DFT results

[r2SCAN] titanium vanadium indium carbide (TiVInC) (space group P-6m2, hexagonal): mean Bader basin volume (Ti) = 10.0 Å³, mean Bader basin volume (V) = 10.3 Å³, mean Bader basin volume (In) = 23.8 Å³, mean Bader basin volume (C) = 12.5 Å³
[r2SCAN+rVV10] TiMoBi (space group Cmcm): mean Bader basin volume (Ti) = 11.3 Å³, mean Bader basin volume (Mo) = 19.2 Å³, mean Bader basin volume (Bi) = 32.9 Å³